First-principles data

[DFT (PBEsol)] WMoIrRh (space group Pmmm, #47): intrinsic resistivity at 300 K = 7 μΩ cm
[r2SCAN meta-GGA] YNi2Ge (space group R-3m): intrinsic resistivity at 300 K = 15 μΩ cm
[DFT (PBEsol)] AuCu3 (space group P63/mmc, #194), at the lattice parameters of PdCu3: intrinsic resistivity at 300 K = 3 μΩ cm [experimental value: unstrained AuCu3 (ordered L1_2, Pm-3m): resistivity = 2.9 μΩ cm (298 K, phonon part only, residual resistivity subtracted)]
[r2SCAN meta-GGA] Nb3VSi2C2 (space group P3m1), on the lattice of Nb3VGa2C2: intrinsic resistivity at 300 K = 33 μΩ cm
[DFT (PBEsol)] NbSi2C3 (space group I-4m2): intrinsic resistivity at 300 K = 94 μΩ cm
[DFT (PBEsol)] VW3 (space group Immm): intrinsic resistivity at 300 K = 4 μΩ cm
[DFT (PBEsol)] K2HfTaO6 (space group Fm-3m) (remark: doubtful): intrinsic resistivity at 300 K = 36 μΩ cm
[DFT (PBEsol)] Sc3ZrN4 (space group Cmmm, #65), at the lattice parameters of Sc3TiN4: intrinsic resistivity at 300 K = 8 μΩ cm